Computed values

crystal & space group & theory & remark & result \\
\hline
NiAu2 & Cmmm, orthorhombic & SCAN+rVV10 & - & average DOS within approximately ±0.2 eV of the Fermi level 0.958 states/eV per atom \\
Pt2Cu4Al & C2/m & GGA-PBEsol & - & average DOS within approximately ±0.2 eV of the Fermi level 0.346 states/eV per atom \\
Mn4Pt5 & I4/mmm & HSE06 & not the ground state & average DOS within approximately ±0.2 eV of the Fermi level 0.264 states/eV per atom; spin polarization near the Fermi level -7.53 %; maximum local spin moment 4.295 μ_B \\
BaAgSn6 & P4/mmm, tetragonal & HSE06 & - & average DOS within approximately ±0.2 eV of the Fermi level 0.350 states/eV per atom \\